Computed values

RbSb (No. 14)
functional: diffusion Monte Carlo on cohesion (with LDA's fixed nodes, against r2SCAN+rVV10)
cohesive energy correction ΔE_coh from diffusion quantum Monte Carlo: -0.12 eV atom⁻¹

orthorhombic iodine
functional: diffusion Monte Carlo on cohesion (with LDA's fixed nodes, against r2SCAN+rVV10)
cohesive energy correction ΔE_coh from diffusion quantum Monte Carlo: -0.17 eV atom⁻¹

1T-ZrS2 (P-3m1)
functional: diffusion Monte Carlo on cohesion (with LDA's fixed nodes, against r2SCAN+rVV10)
cohesive energy correction ΔE_coh from diffusion quantum Monte Carlo: -0.14 eV atom⁻¹

NaH2SeI (Pmma)
functional: diffusion Monte Carlo on cohesion (with LDA's fixed nodes, against r2SCAN+rVV10)
cohesive energy correction ΔE_coh from diffusion quantum Monte Carlo: -0.01 eV atom⁻¹

AlPO4 (I-4)
functional: diffusion Monte Carlo on cohesion (with LDA's fixed nodes, against r2SCAN)
cohesive energy correction ΔE_coh from diffusion quantum Monte Carlo: 0.01 eV atom⁻¹

ClF5 (Cmc21)
functional: diffusion Monte Carlo on cohesion (with LDA's fixed nodes, against r2SCAN+rVV10)
cohesive energy correction ΔE_coh from diffusion quantum Monte Carlo: -0.32 eV atom⁻¹

ClF3 (chlorine trifluoride) (No. 44)
functional: diffusion Monte Carlo on cohesion (with LDA's fixed nodes, against r2SCAN+rVV10)
cohesive energy correction ΔE_coh from diffusion quantum Monte Carlo: -0.26 eV atom⁻¹

NaBeSb (No. 194)
functional: diffusion Monte Carlo on cohesion (with LDA's fixed nodes, against r2SCAN)
cohesive energy correction ΔE_coh from diffusion quantum Monte Carlo: -0.16 eV atom⁻¹

LiBO2 (lithium metaborate) (No. 33)
functional: diffusion Monte Carlo on cohesion (with LDA's fixed nodes, against r2SCAN)
cohesive energy correction ΔE_coh from diffusion quantum Monte Carlo: 0.02 eV atom⁻¹

Rb2KAlP2 (No. 72)
functional: diffusion Monte Carlo on cohesion (with LDA's fixed nodes, against r2SCAN+rVV10)
cohesive energy correction ΔE_coh from diffusion quantum Monte Carlo: -0.12 eV atom⁻¹

IOF3 (Cm)
functional: diffusion Monte Carlo on cohesion (with LDA's fixed nodes, against r2SCAN+rVV10)
cohesive energy correction ΔE_coh from diffusion quantum Monte Carlo: -0.23 eV atom⁻¹

Te2Br (Pmmn)
functional: diffusion Monte Carlo on cohesion (with LDA's fixed nodes, against r2SCAN)
cohesive energy correction ΔE_coh from diffusion quantum Monte Carlo: 0.01 eV atom⁻¹